First-principles data

Crystal, System, Theory, Remark, "Imaginary wavenumber of N with the host held fixed, lowest of its three modes [cm^-1]", Frequency of the second-lowest of the three nitrogen vibrational modes with the host held fixed [cm^-1], Nitrogen vibrational wavenumber in the fixed host (highest of three modes) [cm^-1]
one additional N atom incorporated in an amorphous TaC matrix, "in one cell, at the highest saddle of the easiest endless path, with nearby atoms Ta 1.91, Ta 1.98, Ta 2.00 Å away", DFT (r2SCAN), a learned potential made the glass, 159, 669, 798